Simulation summary

| compound | system | method | remark | harmonic wavenumber [cm-1] |
|---|---|---|---|---|
| OH-terminated α-cristobalite SiO<sub>2</sub>(101) with 4.9 single Si-OH groups per nm² | band of the O-H stretch of hydrogen-bonded OH bonded to Si (one mode per cell) at the reacting site after the step O-H* + MoCl5 → O-MoCl4* + HCl, 1.6 nm² cell | rev-vdW-DF2 | such values missed their lab check in r2SCAN+rVV10; the product may have lower forms | 3485 |